GaAg2Sr [No. 62]
functional: r2SCAN
intensity reflection coefficient at 450 nm: 65 %
intensity reflection coefficient at 550 nm: 62 %
intensity reflection coefficient at 633 nm: 61 %
intensity reflection coefficient at 650 nm: 61 %

ZnHf6Sb2 [No. 189]
functional: r2SCAN
intensity reflection coefficient at 450 nm: 50 %
intensity reflection coefficient at 550 nm: 51 %
intensity reflection coefficient at 633 nm: 53 %
intensity reflection coefficient at 650 nm: 53 %

In2CoLaTe [No. 123]
functional: r²SCAN+rVV10
intensity reflection coefficient at 450 nm: 49 %
intensity reflection coefficient at 550 nm: 44 %
intensity reflection coefficient at 633 nm: 45 %
intensity reflection coefficient at 650 nm: 46 %

Re2Sr3O9 [No. 166]
functional: r2SCAN
intensity reflection coefficient at 450 nm: 14 %
intensity reflection coefficient at 550 nm: 7 %
intensity reflection coefficient at 633 nm: 1 %
intensity reflection coefficient at 650 nm: 0.0 %

CaCu6Sn2 [P4/mmm]
functional: r2SCAN
intensity reflection coefficient at 450 nm: 54 %
intensity reflection coefficient at 550 nm: 60 %
intensity reflection coefficient at 633 nm: 62 %
intensity reflection coefficient at 650 nm: 63 %

Sn2Ni8Sb [No. 71]
functional: r2SCAN
intensity reflection coefficient at 450 nm: 44 %
intensity reflection coefficient at 550 nm: 57 %
intensity reflection coefficient at 633 nm: 62 %
intensity reflection coefficient at 650 nm: 63 %

Mg2Pd2Au7 [Immm]
functional: r2SCAN
intensity reflection coefficient at 450 nm: 54 %
intensity reflection coefficient at 550 nm: 56 %
intensity reflection coefficient at 633 nm: 62 %
intensity reflection coefficient at 650 nm: 63 %

PtRh3Ca2Si4 [No. 115]
functional: r2SCAN
intensity reflection coefficient at 450 nm: 44 %
intensity reflection coefficient at 550 nm: 56 %
intensity reflection coefficient at 633 nm: 66 %
intensity reflection coefficient at 650 nm: 67 %

Pb2EuCa [No. 123]
functional: r2SCAN
intensity reflection coefficient at 450 nm: 45 %
intensity reflection coefficient at 550 nm: 54 %
intensity reflection coefficient at 633 nm: 62 %
intensity reflection coefficient at 650 nm: 63 %

SnIrY2 [No. 11]
functional: r2SCAN
intensity reflection coefficient at 450 nm: 40 %
intensity reflection coefficient at 550 nm: 46 %
intensity reflection coefficient at 633 nm: 51 %
intensity reflection coefficient at 650 nm: 52 %

NiPt2Si [No. 69]
functional: r2SCAN
intensity reflection coefficient at 450 nm: 53 %
intensity reflection coefficient at 550 nm: 56 %
intensity reflection coefficient at 633 nm: 60 %
intensity reflection coefficient at 650 nm: 60 %

W2VTi [No. 216]
functional: r2SCAN
intensity reflection coefficient at 450 nm: 51 %
intensity reflection coefficient at 550 nm: 53 %
intensity reflection coefficient at 633 nm: 53 %
intensity reflection coefficient at 650 nm: 53 %